First-principles data

Task: estimate the GGA-PBEsol result for Rh2InP [Pmmn, orthorhombic].
Answer: density of states N(E) averaged over approximately E_F ± 0.2 eV 0.293 states/eV per atom, G_VRH 69.87 GPa, E_VRH 183.4 GPa, ν_H 0.312, longitudinal sound speed in the polycrystalline material 5.311 km/s and speed of sound (shear waves, polycrystal) 2.774 km/s

Q: What does MS-PBEl give for VPt2Pd6 [Fmmm] (remark: doubtful: it includes the strain energy of another functional's geometry)?
A: The enthalpy of formation is -0.24 eV atom⁻¹.

Task: estimate the WC result for the (11-20) surface of LaPbSbO6 [P312] (8.2 Å film) (remark: doubtful: it includes the strain energy of another functional's geometry).
Answer: surface formation energy 1.08 J m-2

Task: estimate the r²SCAN result for a neutral vacancy on the aluminum sublattice (VAl) in a sheet of AlSCl (36-atom supercell).
Answer: distance between the outermost atomic planes 3.207 angstrom, average outward breathing displacement of the defect's nearest neighbours -0.258 angstrom and maximum change in position of a host atom 1.496 angstrom

Task: estimate the r²SCAN result for the (110) surface of Ti4Ta4W3 [C2/m] (13.4 Å film).
Answer: density of states N(E) averaged over approximately E_F ± 0.2 eV 1.109 states/eV per atom

Q: What does GGA-PBEsol give for Sb substituting for Sn in Pd6SnBi2 [Cm] (1 in 4)?
A: The density of states N(E) averaged over approximately E_F ± 0.4 eV is 0.400 states/eV per atom.

Task: estimate the HSE result for the (100) surface of NbCoP [Pnma] (6.1 Å film) (remark: doubtful: it includes the strain energy of another functional's geometry).
Answer: surface formation energy 2.90 J m-2

Task: estimate the r²SCAN+SOC result for L10 VPt.
Answer: calculated band gap 0.00 eV

Task: estimate the vdW-DF2 result for Cu7In [Fm-3m, cubic].
Answer: density of states N(E) averaged over approximately E_F ± 0.4 eV 0.295 states/eV per atom

Q: What does GGA-PBEsol give for substitutional tungsten on the vanadium site (W_V) in BaHfV2O8 [P-3m1, trigonal] (1/6 substitution) (remark: doubtful: the moment doesn't fit the electron count, so bands are partly filled on this k-mesh)?
A: The cell spin magnetic moment is 0.560 μ_B and the maximum local spin moment is 0.080 μ_B.

Task: estimate the r²SCAN result for Sb2Te2O7 [C2/m, monoclinic] (remark: doubtful).
Answer: conduction-band effective mass 0.74 mₑ

Q: What does GGA-PBEsol give for Mn substituting for Ta in TaP [I41md] (25% Mn) (remark: doubtful: the cell isn't fully relaxed)?
A: The cell spin magnetic moment is 0.169 μ_B and the maximum local spin moment is 0.252 μ_B.

Q: What does r²SCAN give for substitutional hafnium on the niobium site (HfNb) (14-fold site) in Nb3N [Pnma, orthorhombic] (1/24 substitution)?
A: The lattice constant a is 5.528 angstrom, the unit-cell parameter b is 8.037 angstrom, the lattice constant c is 5.472 angstrom, the average nearest-neighbor distance at the 2-coordinate dopant site is 2.211 angstrom and the lattice volume change on a per-atom basis is 0.467 %.

Task: estimate the HSE result for Ba5Mg [P4/mmm, tetragonal].
Answer: density of states N(E) averaged over approximately E_F ± 0.2 eV 1.280 states/eV per atom

Q: What does r²SCAN give for Hf substituting for Bi in tetragonal zircon BiVO4 [I41/amd] (1 in 6) (remark: doubtful)?
A: The energy of substitution is -5.05 eV.

Task: estimate the WC result for a slab cut parallel to the (010) plane of AgIn5 (around 13 angstroms thick, outermost indium swapped out for lead).
Answer: electron work function 3.74 eV

Task: estimate the LDA result for a neutral Pd vacancy (10-fold site) in Pd7InBi2Te2 [I4/mmm] (24-atom cell).
Answer: density of states N(E) averaged over approximately E_F ± 0.4 eV 0.445 states/eV per atom

Q: What does GGA-PBEsol give for neutral interstitial oxygen (O_i) in FeCo14Ge [P4/mmm, tetragonal] (32-atom supercell)?
A: The density of states N(E) averaged over approximately E_F ± 0.4 eV is 1.173 states/eV per atom, the spin polarisation near the Fermi level is -41.87 %, the cell spin magnetic moment is 45.72 μ_B and the maximum local spin moment is 2.450 μ_B.

Task: estimate the r²SCAN+rVV10 result for BaSbAsO6 [P312, trigonal].
Answer: calculated minimum direct energy gap 3.986 eV

Q: What does HSE12s+SOC give for the (010) surface of GaAl2P2Sb [Cm] (4.0 Å film)?
A: The electron affinity χ is 3.56 eV.

Q: What does HSE12s give for the (100) face of MnNiCu2 [I4/mmm, tetragonal] (3.5-Å-thick slab)?
A: The calculated band gap is 0.00 eV.

Task: estimate the vdW-DF-C09 result for a neutral vacancy on the oxygen sublattice (VO) (next to 1 Sn and 2 Zn) in Sn2ZnO3 [Pmn21, orthorhombic] (24-atom supercell, referenced to the pure elements) (remark: doubtful: it includes the strain energy of another functional's geometry).
Answer: formation energy 3.90 eV

Q: What does HSE give for substitutional nitrogen on the phosphorus site (NP) (site 1 of 4) in Ga5AlP6 [Pmm2, orthorhombic] (1/12 substitution)?
A: The calculated largest E_g near the Fermi energy is 1.406 eV and the calculated energy separation between the highest filled and lowest empty states is 1.406 eV.

Task: estimate the GAM result for the (010) surface of Fe3B4 [Immm] (5.9 Å film).
Answer: total magnetic moment per atom 0.68 μB per atom

Q: What does HISS give for the (010) surface of Cs2AgVS4 [Fddd] (17.4 Å film)?
A: The ionization potential is 5.30 eV.

Task: estimate the GAM result for Cs2Pb2STe2 [C2/m, monoclinic] (remark: doubtful: it includes the strain energy of another functional's geometry).
Answer: enthalpy of formation -0.62 eV atom⁻¹

Q: What does rev-vdW-DF2 give for a free-standing 2D crystal of Hf2S3Se [P-3m1, trigonal] (2L)?
A: The ionization potential is 6.26 eV.

Task: estimate the GGA-PBEsol result for Sc10Bi3Sb5Te2 [Amm2].
Answer: density of states N(E) averaged over approximately E_F ± 0.4 eV 0.325 states/eV per atom and mixing energy relative to Sc5Bi4Te and Sc5Sb4Te in the I4/mmm structure 2.122 meV atom⁻¹

Task: estimate the optPBE-vdW result for the (100) face of WCo2Ni [I-4m2, tetragonal] (7.1-Å-thick slab).
Answer: electron work function 4.92 eV

Q: What does optB86b-vdW give for SrMg5In2 [Immm, orthorhombic]?
A: The density of states N(E) averaged over approximately E_F ± 0.2 eV is 0.406 states/eV per atom.

Task: estimate the LDA result for the (001) face of LaIr4Ge6 [I-42m, tetragonal] (8.9-Å-thick slab).
Answer: density of states N(E) averaged over approximately E_F ± 0.2 eV 0.433 states/eV per atom

Task: estimate the LDA result for ZrTi3N4 [I4/mmm] (remark: doubtful: it includes the strain energy of another functional's geometry).
Answer: enthalpy of formation -2.18 eV atom⁻¹